compound & symmetry & system & functional & remark & result & experiment \\
\hline
CrMoO4 & R3m & 1 + 1 superlattice & rev-vdW-DF2 & - & optical reflectivity at a wavelength of 589 nm 45.41 %; real refractive index (589 nm) 3.268; absorption index k at 589 nm 2.393; real refractive index (193 nm) 2.280; absorption index k at 193 nm 2.353 & - \\
tetragonal BaAu2Ga2 & No. 129 & - & r2SCAN meta-GGA & - & optical reflectivity at a wavelength of 589 nm 66.89 %; real refractive index (589 nm) 2.131; absorption index k at 589 nm 3.993; real refractive index (193 nm) 1.156; absorption index k at 193 nm 1.909 & - \\
tetragonal V2Pd & No. 129 & - & DFT-LDA & - & optical reflectivity at a wavelength of 589 nm 60.79 %; real refractive index (589 nm) 3.145; absorption index k at 589 nm 3.861; real refractive index (193 nm) 0.866; absorption index k at 193 nm 2.254 & - \\
hexagonal TiTe & No. 187 & - & DFT (PBEsol) & - & optical reflectivity at a wavelength of 589 nm 45.47 %; real refractive index (589 nm) 3.597; absorption index k at 589 nm 2.292; real refractive index (193 nm) 1.743; absorption index k at 193 nm 2.008 & - \\
HfAuGeSi & P4/nmm & - & DFT (PBEsol) & - & optical reflectivity at a wavelength of 589 nm 60.61 %; real refractive index (589 nm) 3.607; absorption index k at 589 nm 3.925; real refractive index (193 nm) 1.510; absorption index k at 193 nm 2.477 & - \\
Hg3ZnSe2Te2 & P3m1 & - & r2SCAN meta-GGA & - & optical reflectivity at a wavelength of 589 nm 30.23 %; real refractive index (589 nm) 3.286; absorption index k at 589 nm 0.685; real refractive index (193 nm) 1.758; absorption index k at 193 nm 2.006 & - \\
Mg3ZnS4 & P-43m & - & G0W0+BSE & - & optical reflectivity at a wavelength of 589 nm 14.62 %; real refractive index (589 nm) 2.238 & - \\
cubic SrTiO3 & No. 221 & - & r2SCAN meta-GGA & doubtful: two programs disagree under PBEsol & optical reflectivity at a wavelength of 589 nm 18.96 %; absorption index k at 193 nm 0.822 & - \\
trigonal BaSrAu2As2 & No. 164 & (1,1) superlattice & DFT-LDA & - & optical reflectivity at a wavelength of 589 nm 49.67 %; real refractive index (589 nm) 3.829; absorption index k at 589 nm 2.667; real refractive index (193 nm) 1.611; absorption index k at 193 nm 1.659 & - \\
hexagonal ZrTiTe2 & No. 187 & (1,1) superlattice & SCAN & - & optical reflectivity at a wavelength of 589 nm 45.62 %; real refractive index (589 nm) 3.631; absorption index k at 589 nm 2.294; real refractive index (193 nm) 1.914; absorption index k at 193 nm 2.289 & - \\
hexagonal Nb2SiC & No. 194 & - & SCAN & - & optical reflectivity at a wavelength of 589 nm 60.25 %; real refractive index (589 nm) 3.280; absorption index k at 589 nm 3.833; real refractive index (193 nm) 2.203; absorption index k at 193 nm 2.542 & - \\
linzhiite (FeSi2) & - & - & r2SCAN meta-GGA & - & optical reflectivity at a wavelength of 589 nm 46.16 %; real refractive index (589 nm) 4.026; absorption index k at 589 nm 2.157; real refractive index (193 nm) 2.421; absorption index k at 193 nm 3.164 & FeSi2 (β, Cmce): refractive index 5.6 \\
cubic MgTiIrZn & No. 216 & - & DFT (PBEsol) & - & optical reflectivity at a wavelength of 589 nm 57.73 %; real refractive index (589 nm) 3.316; absorption index k at 589 nm 3.571; real refractive index (193 nm) 1.093; absorption index k at 193 nm 2.054 & - \\
tetragonal BaPbTi2O6 & No. 99 & (2,2) superlattice & HSE06+BSE & doubtful: differences from other cells or methods may come from unequal k-meshes, smearings or other settings & optical reflectivity at a wavelength of 589 nm 18.80 %; real refractive index (589 nm) 2.531 & - \\
tetragonal NiPdSi & No. 129 & - & LAK & - & optical reflectivity at a wavelength of 589 nm 54.63 %; real refractive index (589 nm) 2.844; absorption index k at 589 nm 3.209; real refractive index (193 nm) 1.702; absorption index k at 193 nm 1.958 & - \\
CrN & Pnma & - & r2SCAN meta-GGA & doubtful: two programs disagree under PBEsol & optical reflectivity at a wavelength of 589 nm 56.43 %; absorption index k at 589 nm 3.436 & - \\
Sr2Ag2AsBi & P3m1 & - & DFT (PBEsol) & - & optical reflectivity at a wavelength of 589 nm 57.53 %; real refractive index (589 nm) 5.055; absorption index k at 589 nm 3.308; real refractive index (193 nm) 1.220; absorption index k at 193 nm 1.857 & - \\
orthorhombic Ga4N2PAs & No. 38 & - & r2SCAN+rVV10 & - & optical reflectivity at a wavelength of 589 nm 25.75 %; real refractive index (589 nm) 3.030; absorption index k at 589 nm 0.286; real refractive index (193 nm) 2.410; absorption index k at 193 nm 2.229 & - \\
tetragonal Hf2Ga & No. 140 & - & r2SCAN meta-GGA & doubtful: two programs disagree under PBEsol & optical reflectivity at a wavelength of 589 nm 41.69 %; absorption index k at 589 nm 2.185; real refractive index (193 nm) 2.616 & - \\
Rb2CuAuC4 & P4/mmm & 1 + 1 superlattice & r2SCAN meta-GGA & doubtful: differences from other cells or methods may come from unequal k-meshes, smearings or other settings & optical reflectivity at a wavelength of 589 nm 17.84 % & - \\
orthorhombic HfRhPdAg & No. 47 & - & SCAN & - & optical reflectivity at a wavelength of 589 nm 58.62 %; real refractive index (589 nm) 5.764; absorption index k at 589 nm 3.156; real refractive index (193 nm) 1.238; absorption index k at 193 nm 2.005 & - \\
tetragonal Ti4Mn3Rh & No. 123 & - & r2SCAN meta-GGA & - & optical reflectivity at a wavelength of 589 nm 56.36 %; real refractive index (193 nm) 0.766; absorption index k at 193 nm 2.567 & - \\
hexagonal CaAg2 & No. 191 & - & v2-sregTM & - & optical reflectivity at a wavelength of 589 nm 71.29 %; real refractive index (589 nm) 1.555; absorption index k at 589 nm 3.890; real refractive index (193 nm) 0.951; absorption index k at 193 nm 1.417 & - \\
KNaNb2O6 & P4mm & 1 + 1 superlattice & EV93 & - & optical reflectivity at a wavelength of 589 nm 18.15 %; real refractive index (589 nm) 2.484; absorption index k at 589 nm 0.000; real refractive index (193 nm) 0.966; absorption index k at 193 nm 0.618 & Na0.5K0.5NbO3 (alloy, Amm2): refractive index 2.23 (film, at 670 nm, along c, 298 K, approximate value, waveguide refractometry) \\
IrSnPb & P4/mmm & 2 + 2 superlattice & DFT (PBEsol) & - & optical reflectivity at a wavelength of 589 nm 63.45 %; real refractive index (589 nm) 2.530; absorption index k at 589 nm 3.902; real refractive index (193 nm) 1.264; absorption index k at 193 nm 2.338 & - \\
trigonal Sr4Ag4AsPBi2 & No. 156 & (1,1) superlattice & WC & - & optical reflectivity at a wavelength of 589 nm 55.01 %; real refractive index (589 nm) 4.995; absorption index k at 589 nm 2.910; real refractive index (193 nm) 1.275; absorption index k at 193 nm 1.862 & - \\
WC-type ZrTe & - & - & r2SCAN meta-GGA & - & optical reflectivity at a wavelength of 589 nm 41.39 %; real refractive index (589 nm) 3.435; absorption index k at 589 nm 1.942; real refractive index (193 nm) 2.007; absorption index k at 193 nm 2.411 & - \\
tetragonal FeRuSi4 & No. 123 & (1,1) superlattice & DFT (PBEsol) & - & optical reflectivity at a wavelength of 589 nm 43.59 %; real refractive index (589 nm) 3.906; absorption index k at 589 nm 1.905; real refractive index (193 nm) 2.400; absorption index k at 193 nm 2.975 & - \\
Mn2CoAl & F-43m & - & DFT (PBEsol) & doubtful & optical reflectivity at a wavelength of 589 nm 68.37 %; real refractive index (193 nm) 1.681; absorption index k at 193 nm 1.718 & - \\
cubic IrSn2 & No. 225 & - & AM05 & - & optical reflectivity at a wavelength of 589 nm 50.92 %; real refractive index (589 nm) 2.389; absorption index k at 589 nm 2.826; real refractive index (193 nm) 1.306; absorption index k at 193 nm 2.580 & - \\
orthorhombic Th2CuAgAsPO2 & No. 25 & (1,1) superlattice & r2SCAN meta-GGA & - & optical reflectivity at a wavelength of 589 nm 43.36 %; real refractive index (589 nm) 4.580; absorption index k at 589 nm 1.099; real refractive index (193 nm) 2.099; absorption index k at 193 nm 1.629 & - \\
tetragonal NiPtZn6 & No. 129 & (2,2) superlattice & r2SCAN meta-GGA & - & optical reflectivity at a wavelength of 589 nm 55.09 %; real refractive index (589 nm) 3.355; absorption index k at 589 nm 3.304; real refractive index (193 nm) 1.015; absorption index k at 193 nm 1.951 & - \\